Task: estimate the LAK on r2SCAN geometries result for an In atom (bonded to 6 O; to 5 O without the defect; 2.84 Å from the defect) at two interstitial H from a split H2 (charge 0; as one H on metal and a hydroxyl; the metals nearest to either H are In at 1.8 Å, Ga at 2.6 Å, In at 2.7 Å, In at 2.7 Å and In at 2.8 Å) in amorphous oxide of In and Ga in the atomic ratio 2:1 (remark: such values missed their lab check, which had only other elements; a learned potential made the glass; the sign means little, as η is near 1).
Answer: quadrupole coupling C_Q of ¹¹⁵In 138 MHz

Q: What does rev-vdW-DF2 give for an ordered monolayer of the alcohol C4H10O (R-OH → RO* + H*, R = butyl, H* on a surface anion) on bare Ga₂O₃(010) in its β phase (2.91 × 10¹⁴ molecules/cm², 2 per cell) (remark: this kind of calculation missed its lab check; such changes were mostly too negative)?
A: The change in work function on coating (the step in the vacuum level, with no band bending) is -1.43 eV.

Task: estimate the r²SCAN result for C on O's site next to Mg on Hf's site in HfO2 (space group Pca21) (charge +4, at a 4-fold site of O, C1 symmetry, local vibrational mode: the 2nd highest of 4) (remark: its lab check passed, but had no case like this).
Answer: isotope shift of the harmonic wavenumber (¹³C in place of ¹²C at the defect's C) -39.2 cm-1

Task: estimate the detailed balance with unit sticking on rev-vdW-DF2 result for c-CH₂CH₂CH₂CH₂CH₂CH₂/Rh(100) (remark: this method missed its lab check on binding energies).
Answer: log10 of the desorption rate constant in s⁻¹ (200 °C) 7.4, log10 of the desorption rate constant in s⁻¹ (300 °C) 8.7 and log10 of the desorption rate constant in s⁻¹ (400 °C) 9.6